compound  case  functional  remark  lower limit of log10 of the uptake rate on Cu(111) over that on SiO2 (150 °C)  lower limit of log10 of the uptake rate on Cu(111) over that on SiO2 (250 °C)  lower limit of log10 of the uptake rate on Cu(111) over that on SiO2 (350 °C)  upper limit of log10 of the uptake rate on Cu(111) over that on SiO2 (150 °C)  upper limit of log10 of the uptake rate on Cu(111) over that on SiO2 (250 °C)  upper limit of log10 of the uptake rate on Cu(111) over that on SiO2 (350 °C)
bare Cu(111) as against amorphous SiO2 with 4.1 × 10¹⁴ OH/cm²  initial uptake of dichlorobis(cyclopentadienyl)hafnium after the inhibitor acetylacetone (enol) (100 Pa; a layer with a one-molecule gap in each cell wherever it stays), precursor partial pressure 10 Pa  transition-state theory on rev-vdW-DF2//r²SCAN+rVV10 (no better than guessing on published processes)  this method missed its lab check on sticking probabilities; first steps on ideal surfaces, not a film's selectivity; one patch of a glass that a learned potential made; the limits are for a further step that takes 1 s or no time; the reference surface relaxed to a lower form; the slab has a lower form; this approach missed its lab check on selectivity; uptake on Cu(111) is rough; uptake on SiO2 may be too low  -6.3  -6.2  -4.9  0.6  0.8  1.0